First-principles data

Formula	Case	Functional	Remark	Result
adsorbed W(CO)6 on a dried amorphous SiO2 surface having strained, exposed Si atoms and 1.4 free OH groups per nm²	not dissociated, surface concentration 0.69E14 cm-2	r2SCAN+rVV10	one small patch, and a learned potential made the glass; the surface is metastable, as it has a lower form	net Bader charge on the adsorbate -0.01 e; vacuum level shift on adsorption 0.07 eV
SiCl2N(C(CH3)(NCH(CH3)2))(CH(CH3)2) adsorbed on the Si termination of NiSi2(111)	-	rev-vdW-DF2	-	net Bader charge on the adsorbate -0.49 e; work function change on adsorption (one adsorbate per 1.54 nm²) -1.00 eV; highest harmonic wavenumber of the adsorbate 3134 cm-1
CH3C(O)CHC(CH2)O adsorbed on Mo(321)	-	rev-vdW-DF2	-	net Bader charge on the adsorbate -1.86 e; work function change on adsorption (one adsorbate per 1.11 nm²) -0.17 eV; highest harmonic wavenumber of the adsorbate 3041 cm-1
GeH4 adsorbed on Si(100)-(2×1), with one OH and one H on each dimer, and every OH on the same side of the row	coverage 0.85 per nm², intact	r2SCAN+rVV10	-	net Bader charge on the adsorbate 0.01 e; vacuum level shift on adsorption 0.04 eV
Mo(CO)6 adsorbed on β-Si3N4(0001) with 6.0 F and 6.0 NH per nm²	coverage 0.67 per nm², intact	r2SCAN+rVV10	-	net Bader charge on the adsorbate 0.01 e; vacuum level shift on adsorption -0.10 eV
I adatom on O-precovered, Al-terminated RuAl(100) (20.5 O/nm²)	simulation cell of 1.07 nm² in the surface plane	rev-vdW-DF2	the surface itself rearranges; the layer rearranges into a lower form than its reference; may include a further rebuilding of the surface	net Bader charge on the adsorbate -0.63 e; work function change on adsorption -0.16 eV; highest harmonic wavenumber of the adsorbate 137 cm-1
Ti(HN(CH3)2)N adsorbed on N/Ti-terminated TiN(100)	-	rev-vdW-DF2	-	net Bader charge on the adsorbate -0.02 e; work function change on adsorption (one adsorbate per 1.07 nm²) -0.64 eV; highest harmonic wavenumber of the adsorbate 3293 cm-1
NH3 adsorbed on a (111) rhodium surface already carrying 1.9 ethylcyclopentadienyl ligands per square nanometer	simulation cell of 1.57 nm² in the surface plane	rev-vdW-DF2	-	net Bader charge on the adsorbate 0.15 e; work function change on adsorption -0.26 eV; highest harmonic wavenumber of the adsorbate 3444 cm-1
adsorbed CF4 on bare Cu(111)	not dissociated, surface concentration 1.14E14 cm-2	r2SCAN+rVV10	-	net Bader charge on the adsorbate -0.04 e; work function change on adsorption -0.15 eV
clean MgO(100) with adsorbed PH3	not dissociated, surface concentration 0.71E14 cm-2	r2SCAN+rVV10	-	net Bader charge on the adsorbate -0.03 e; vacuum level shift on adsorption -0.18 eV
Hf(NMe2)4 adsorbed on bare Si0.5Ge0.5(100), with buckled dimers (p(2×2))	coverage 0.82 per nm², intact	r2SCAN+rVV10	one random arrangement of the alloy; a bond of the surface opens; some Bader basins are ill defined	net Bader charge on the adsorbate -0.35 e
ZrCl4 on 1 ML OH-capped 4H-SiC(0001) (one OH atop each top Si)	not dissociated, surface concentration 1.02E14 cm-2	r2SCAN+rVV10	an idealized termination	net Bader charge on the adsorbate 0.02 e; vacuum level shift on adsorption 0.10 eV
N2 on F-precovered Ir(211) (11.0 F/nm²)	simulation cell of 1.09 nm² in the surface plane	rev-vdW-DF2	the layer rearranges into a higher form than its reference, and a lower one may exist	net Bader charge on the adsorbate 0.00 e; work function change on adsorption -0.16 eV; highest harmonic wavenumber of the adsorbate 2239 cm-1
Ru(Me-amd) adsorbed on Ru/Si-terminated CsCl-type RuSi(110)	Me-amd: N,N'-dimethylacetamidinate	rev-vdW-DF2	-	net Bader charge on the adsorbate -0.20 e; work function change on adsorption (one adsorbate per 0.97 nm²) -1.08 eV; highest harmonic wavenumber of the adsorbate 3050 cm-1
InMe3 adsorbed on hydroxylated bixbyite In2O3(111), with 3.4 bridging OH per nm²	not dissociated, surface concentration 0.56E14 cm-2	r2SCAN+rVV10	at best metastable, as a reacted form is lower in r2SCAN+rVV10	net Bader charge on the adsorbate -0.06 e; vacuum level shift on adsorption 0.30 eV
Ti(C6H6)* on Si-terminated TiSi(210) (cell axes b < c < a)	-	rev-vdW-DF2	-	net Bader charge on the adsorbate 0.45 e; work function change on adsorption (one adsorbate per 0.97 nm²) -0.72 eV; highest harmonic wavenumber of the adsorbate 3129 cm-1
SiHMe3 adsorbed on bare Ru(0001)	not dissociated, surface concentration 0.99E14 cm-2	r2SCAN+rVV10	at best metastable, as a reacted form is lower in r2SCAN+rVV10	net Bader charge on the adsorbate 0.00 e; work function change on adsorption -0.55 eV
CH3CH2CH2C* on Al-terminated Al3Ti(110)	-	rev-vdW-DF2	-	net Bader charge on the adsorbate -1.76 e; work function change on adsorption (one adsorbate per 1.4 nm²) -0.18 eV; highest harmonic wavenumber of the adsorbate 2999 cm-1
TiCl4(ads) on bare monoclinic-phase HfO2(-111)	not dissociated, surface concentration 0.76E14 cm-2	r2SCAN+rVV10	-	net Bader charge on the adsorbate -0.31 e; vacuum level shift on adsorption 0.40 eV
CH3CH adsorbed on Si-terminated ZrSi2(021) (axes c < a < b)	-	rev-vdW-DF2	-	net Bader charge on the adsorbate -1.04 e; work function change on adsorption (one adsorbate per 0.92 nm²) -0.24 eV; highest harmonic wavenumber of the adsorbate 2986 cm-1
SiH4 adsorbed on Ge(100)-(2×1) with one SH and one H per dimer, all SH on the same side of the row	not dissociated, surface concentration 0.78E14 cm-2	r2SCAN+rVV10	-	net Bader charge on the adsorbate -0.01 e; vacuum level shift on adsorption -0.02 eV
CH3CH adsorbed on the Co/Si-terminated CoSi2(110) surface	-	rev-vdW-DF2	-	net Bader charge on the adsorbate -1.17 e; work function change on adsorption (one adsorbate per 1.21 nm²) -0.24 eV; highest harmonic wavenumber of the adsorbate 2993 cm-1
adsorbed BH3 on bare Co(0001)	not dissociated, surface concentration 1.19E14 cm-2	r2SCAN+rVV10	-	net Bader charge on the adsorbate -0.46 e; work function change on adsorption -0.18 eV; magnitude of the adsorbate's Hirshfeld spin moment 0.00 μB
VOCl3/hydroxylated α-Al2O3(0001), bridging OH density 15.3 nm⁻²	not dissociated, surface concentration 0.73E14 cm-2	r2SCAN+rVV10	-	net Bader charge on the adsorbate -0.03 e; vacuum level shift on adsorption 0.04 eV
BCl3 on freestanding 1L-WS2	not dissociated, surface concentration 0.72E14 cm-2	r2SCAN+rVV10	-	net Bader charge on the adsorbate 0.00 e; vacuum level shift on adsorption -0.03 eV
atomic F adsorbed on bare C54-TiSi2(001)	coverage 0.64 per nm²	r2SCAN+rVV10	the thin slab distorts; the surface is metastable, as it has a lower form	net Bader charge on the adsorbate -0.69 e; work function change on adsorption 0.25 eV; magnitude of the adsorbate's Hirshfeld spin moment 0.00 μB
CH3CH2CH2CH2 adsorbed on Sc/Si-terminated ScSi(010) (axes c < a < b)	-	rev-vdW-DF2	-	net Bader charge on the adsorbate -0.67 e; work function change on adsorption (one adsorbate per 1.16 nm²) -0.09 eV; highest harmonic wavenumber of the adsorbate 3011 cm-1
NCH2CHN adsorbed on the Al/Ni-terminated NiAl(110) surface	-	rev-vdW-DF2	-	net Bader charge on the adsorbate -2.47 e; work function change on adsorption (one adsorbate per 0.94 nm²) -0.65 eV; highest harmonic wavenumber of the adsorbate 2994 cm-1
HNMe2 adsorbed on fluorinated bixbyite Y2O3(111), with 3.1 bridging F per nm²	not dissociated, surface concentration 0.52E14 cm-2	r2SCAN+rVV10	-	net Bader charge on the adsorbate 0.02 e; vacuum level shift on adsorption -0.28 eV
CH3C(O)CHC(CH2)O adsorbed on Ni/Si-terminated NiSi(010) (axes b < a < c)	-	rev-vdW-DF2	-	net Bader charge on the adsorbate -1.94 e; work function change on adsorption (one adsorbate per 1.16 nm²) -0.67 eV; highest harmonic wavenumber of the adsorbate 3082 cm-1
H2 adsorbed on hydroxylated wurtzite ZnO(10-10), with 3.0 terminal OH, 3.0 bridging OH and 3.0 H2O per nm²	not dissociated, surface concentration 0.75E14 cm-2	r2SCAN+rVV10	-	net Bader charge on the adsorbate 0.00 e; vacuum level shift on adsorption -0.01 eV
adsorbed SiH4 on CoSi(100) (mixed Co/Si termination, Cl precoverage 8.5 nm⁻²)	simulation cell of 1.17 nm² in the surface plane	rev-vdW-DF2	the surface itself rearranges	net Bader charge on the adsorbate 0.01 e; work function change on adsorption -0.01 eV; highest harmonic wavenumber of the adsorbate 2181 cm-1